First-principles data

* BaUO2(PO4)F (space group P21/c): r2SCAN meta-GGA 1D u_rms(Ba) at 0 K 0.042 angstrom, 1D u_rms(U) at 0 K 0.029 angstrom, 1D u_rms(P) at 0 K 0.042 angstrom, 1D u_rms(O) at 0 K 0.064 angstrom, 1D u_rms(F) at 0 K 0.065 angstrom
* Hf2NiRuSb2 (space group I-42d): r2SCAN meta-GGA 1D u_rms(Hf) at 0 K 0.029 angstrom, 1D u_rms(Ni) at 0 K 0.040 angstrom, 1D u_rms(Ru) at 0 K 0.031 angstrom, 1D u_rms(Sb) at 0 K 0.032 angstrom
* Lu₆WO₁₂ (space group R3̄, No. 148): r2SCAN meta-GGA 1D u_rms(Lu) at 0 K 0.030 angstrom, 1D u_rms(W) at 0 K 0.026 angstrom, 1D u_rms(O) at 0 K 0.054 angstrom
* Ti₂VC₂ (space group C2/m, No. 12): r2SCAN meta-GGA 1D u_rms(Ti) at 0 K 0.037 angstrom, 1D u_rms(V) at 0 K 0.038 angstrom, 1D u_rms(C) at 0 K 0.050 angstrom
* stannite-type Ag₂ZnSnS₄: r2SCAN meta-GGA 1D u_rms(Ag) at 0 K 0.057 angstrom, 1D u_rms(Zn) at 0 K 0.050 angstrom, 1D u_rms(Sn) at 0 K 0.040 angstrom, 1D u_rms(S) at 0 K 0.054 angstrom
* CuAuS (space group Cmcm, No. 63): r2SCAN meta-GGA 1D u_rms(Cu) at 0 K 0.056 angstrom, 1D u_rms(Au) at 0 K 0.041 angstrom, 1D u_rms(S) at 0 K 0.053 angstrom
* calcium ferrite-type MgAl2O4 (space group Pnma): r2SCAN meta-GGA 1D u_rms(Mg) at 0 K 0.054 angstrom, 1D u_rms(Al) at 0 K 0.041 angstrom, 1D u_rms(O) at 0 K 0.049 angstrom
* anti-Ruddlesden–Popper Ca₄As₂O (space group I4/mmm, No. 139): r2SCAN meta-GGA 1D u_rms(Ca) at 0 K 0.054 angstrom, 1D u_rms(As) at 0 K 0.044 angstrom, 1D u_rms(O) at 0 K 0.066 angstrom
* elpasolite Rb₂NaCrF₆: r²SCAN+U 1D u_rms(Rb) at 0 K 0.048 angstrom, 1D u_rms(Na) at 0 K 0.061 angstrom, 1D u_rms(Cr) at 0 K 0.040 angstrom, 1D u_rms(F) at 0 K 0.067 angstrom
* LiNdP₄N₈ (space group Pnma, No. 62): r2SCAN meta-GGA 1D u_rms(Li) at 0 K 0.078 angstrom, 1D u_rms(Nd) at 0 K 0.033 angstrom, 1D u_rms(P) at 0 K 0.036 angstrom, 1D u_rms(N) at 0 K 0.051 angstrom
* ordered AlSb₀.₇₅As₀.₂₅ (space group P4̄3m, No. 215): r²SCAN+rVV10 1D u_rms(Al) at 0 K 0.053 angstrom, 1D u_rms(Sb) at 0 K 0.039 angstrom, 1D u_rms(As) at 0 K 0.043 angstrom
* IrAsS₄ (space group C2/m, No. 12): r²SCAN+rVV10 1D u_rms(Ir) at 0 K 0.027 angstrom, 1D u_rms(As) at 0 K 0.039 angstrom, 1D u_rms(S) at 0 K 0.046 angstrom
* Cd₂Os(CN)₆ (space group P3̄1m, No. 162): r2SCAN meta-GGA 1D u_rms(Cd) at 0 K 0.042 angstrom, 1D u_rms(Os) at 0 K 0.032 angstrom, 1D u_rms(C) at 0 K 0.061 angstrom, 1D u_rms(N) at 0 K 0.071 angstrom
* Sr₂CuF₆ (space group Cmce, No. 64): r2SCAN meta-GGA 1D u_rms(Sr) at 0 K 0.040 angstrom, 1D u_rms(Cu) at 0 K 0.044 angstrom, 1D u_rms(F) at 0 K 0.068 angstrom
* Ca₂PdF₆ (space group Cmce, No. 64): r2SCAN meta-GGA 1D u_rms(Ca) at 0 K 0.047 angstrom, 1D u_rms(Pd) at 0 K 0.036 angstrom, 1D u_rms(F) at 0 K 0.062 angstrom
* ordered SrSe₀.₂S₀.₈ (space group C2/m, No. 12): r²SCAN+rVV10 1D u_rms(Sr) at 0 K 0.042 angstrom, 1D u_rms(Se) at 0 K 0.043 angstrom, 1D u_rms(S) at 0 K 0.053 angstrom
* LiBeBO₃ (space group P1̄, No. 2): r2SCAN meta-GGA 1D u_rms(Li) at 0 K 0.080 angstrom, 1D u_rms(Be) at 0 K 0.060 angstrom, 1D u_rms(B) at 0 K 0.051 angstrom, 1D u_rms(O) at 0 K 0.055 angstrom
* Cu2ZnMnS4 (space group I-42m): r2SCAN meta-GGA 1D u_rms(Cu) at 0 K 0.051 angstrom, 1D u_rms(Zn) at 0 K 0.050 angstrom, 1D u_rms(Mn) at 0 K 0.048 angstrom, 1D u_rms(S) at 0 K 0.053 angstrom
* Ba₂SrCaSe₄ (space group P2/m, No. 10): r²SCAN+rVV10 1D u_rms(Ba) at 0 K 0.039 angstrom, 1D u_rms(Sr) at 0 K 0.043 angstrom, 1D u_rms(Ca) at 0 K 0.055 angstrom, 1D u_rms(Se) at 0 K 0.045 angstrom
* RbEuI₃ (space group Cmcm, No. 63): r²SCAN+rVV10 1D u_rms(Rb) at 0 K 0.060 angstrom, 1D u_rms(Eu) at 0 K 0.044 angstrom, 1D u_rms(I) at 0 K 0.052 angstrom
* Pd₃In₇ (space group Im3̄m, No. 229): r2SCAN meta-GGA 1D u_rms(Pd) at 0 K 0.038 angstrom, 1D u_rms(In) at 0 K 0.042 angstrom
* TiCoRuAl (space group F4̄3m, No. 216): r2SCAN meta-GGA 1D u_rms(Ti) at 0 K 0.038 angstrom, 1D u_rms(Co) at 0 K 0.037 angstrom, 1D u_rms(Ru) at 0 K 0.030 angstrom, 1D u_rms(Al) at 0 K 0.045 angstrom
* Ba₃In₂(PO₄)₄ (space group P2₁/c, No. 14): r2SCAN meta-GGA 1D u_rms(Ba) at 0 K 0.039 angstrom, 1D u_rms(In) at 0 K 0.033 angstrom, 1D u_rms(P) at 0 K 0.041 angstrom, 1D u_rms(O) at 0 K 0.061 angstrom
* CoU₂O₆ (space group P321, No. 150): r²SCAN+U 1D u_rms(Co) at 0 K 0.042 angstrom, 1D u_rms(U) at 0 K 0.026 angstrom, 1D u_rms(O) at 0 K 0.059 angstrom